First-principles data

When an O atom (of a hydroxyl; neighbours Zn at 2.09 Å (which has 4 O), In at 2.28 Å (6 O), In at 2.52 Å (6 O); H at 0.977 Å; 0.98 Å from the defect) at interstitial H (charge +1; as a hydroxyl; nearest metals Zn at 2.4 Å, Zn at 2.6 Å, In at 2.7 Å, Ga at 3.0 Å and In at 3.0 Å) in a-InGaZnO4 (cooling rate 270 K/ps) is calculated with DFT-r2SCAN (remark: such values missed their lab check; a learned potential made the glass; includes a lasting rearrangement of the glass; the sign means little, as η is near 1), the ¹⁷O quadrupolar coupling constant C_Q is -4.94 MHz and the quadrupole asymmetry parameter η is 0.92.